Compound; Space group; Method; Result
AcInO3 (actinium indium oxide); Pnma; HSE06; "calculated minimum vertical gap between the valence and conduction bands 3.92 eV; calculated fundamental gap including spin–orbit effects 3.92 eV"
NbW2Se2S3Cl; Pm; HSE06+D3; calculated minimum vertical gap between the valence and conduction bands 1.51 eV
Cd2(C4H3O2N2)2(C2O4)·2H2O; P2_1/c; HSE06; "calculated minimum vertical gap between the valence and conduction bands 4.47 eV; calculated fundamental gap including spin–orbit effects 4.42 eV"
Ba2Zn2As2O; P-4m2; HSE06; calculated minimum vertical gap between the valence and conduction bands 0.83 eV